Calculated properties

| compound | system | functional | remark | result |
|---|---|---|---|---|
| amorphous In-Zn oxide (In:Zn = 2:1) | O atom (bonded to 3 In and 1 Zn; to 4 In and 1 Zn without the defect; 2.65 Å from the defect) at interstitial H (charge -1; as a hydroxyl; nearest metals Zn at 2.3 Å, In at 2.5 Å, In at 2.7 Å, In at 2.8 Å and In at 2.9 Å) | HSE06 on r2SCAN geometries | such values missed their lab check; a learned potential made the glass; it may ionize in a larger cell; metals trap two of the electrons, and in HSE06 such forms are almost never as stable as charge +1 | C_Q(¹⁷O) -2.24 MHz |
| a Ge dangling bond (backed by three Ge) near the interface of GeO2 on Ge(110) | 0.7 Å into the Ge from interface 2 | HISS | one site in one model; one charge is only metastable; the same calculation in HSE06 failed its lab check on Si and SiC | trap energy ET − EV for the +1/0 transition, referenced to the Ge valence band -0.15 eV |
| the reaction MoCl5* → MoCl4* + Cl* on Mo(110) precovered with 14.3 Al per nm² | 1.12 nm² cell | r2SCAN+rVV10//rev-vdW-DF2 | the same calculation in rev-vdW-DF2 missed its lab check on clean surfaces' barriers; the clean surface's value is doubtful | change in apparent activation energy relative to the clean surface, both measured from the gas phase 2.09 eV |
| 4H-SiC | tantalum replacing carbon, 4H polytype, C k site, charge state +3, off-site Ta resembling an interstitial-vacancy pair, free-carrier scattering neglected, defect concentration 1×10²⁰ cm⁻³, directionally averaged | PBEsol (partly with r2SCAN force constants) + T-matrix and Boltzmann transport | the same calculation in r2SCAN missed its lab check on dopants that give free carriers; the defect's scattering is probably a little low; from a small supercell, whose images affect the defect strongly | lattice thermal conductivity κL at 200 K 123 W m⁻¹ K⁻¹; lattice thermal conductivity κL at 400 K 70.9 W m⁻¹ K⁻¹; lattice thermal conductivity κL at 600 K 54.2 W m⁻¹ K⁻¹ |
| (101) surface of α-cristobalite SiO2 with 4.9 F/nm² | ligand transfer F* + SiF2Cl2 → Cl* + SiF3Cl, which hands Cl to a top Si atom (originally bonded to 3 O and 1 F), simulation cell with a 1.63 nm² cross-section parallel to the surface | rev-vdW-DF2//r2SCAN+rVV10 | r2SCAN+rVV10 missed its lab check on barriers | intrinsic barrier from the adsorbed state 1.92 eV; relative energy of the transition state, with the separated reactants as zero 1.64 eV; reverse barrier from the adsorbed products 1.81 eV; maximum energy climb along the path through desorption, from any state to a later one 1.92 eV |
| gaseous n-C3F7OCF=CF2 | name: perfluoro(propyl vinyl ether) | binary-encounter-Bethe (BEB) theory on G0W0 levels//ωB97X-D3(BJ) | not checked against measurements | total electron impact ionisation cross-section at 100 eV 19.9 Å²; total electron impact ionisation cross-section at 200 eV 18.5 Å²; total electron impact ionisation cross-section at 500 eV 12.3 Å²; total electron impact ionisation cross-section at 1000 eV 7.90 Å² |
| amorphous In-Ga oxide (In:Ga = 1:1) | O atom (bonded to 2 In and 1 Ga; 3.26 Å from the defect) at an O vacancy holding one H (charge +1; as H on metal; the missing O was bonded to 2 In and 1 Ga; nearest metals Ga at 1.7 Å, In at 2.2 Å, In at 2.3 Å, In at 3.6 Å and In at 3.7 Å) | r2SCAN | not checked against measurements; a learned potential made the glass; without the cell's charged background, about 0.2 eV higher per unit of positive charge; with the core hole its sign may differ | initial-state chemical shift of the O 1s binding energy from its mean in the defect-free film -0.33 eV; defect-induced initial-state shift in the O 1s binding energy of the same atom -0.05 eV |
| Al(C2H5)/D0_23-ZrAl3(110) (Al-terminated) | - | rev-vdW-DF2 | - | q_ads (Bader) 0.15 e; work function change upon adsorption at one adsorbate per 1.47 nm² -0.09 eV; wavenumber of the stiffest harmonic adsorbate mode 2984 cm-1 |